Calculated properties

| Compound | Space group | System | Functional | Change of the net moment by a vacancy [μB] |
|---|---|---|---|---|
| Mg3Au2In | Pmc21 | neutral Mg vacancy | r2SCAN | 0.00 |
| Ni3CoO6 | R-3 | neutral O vacancy | r2SCAN | 0.00 |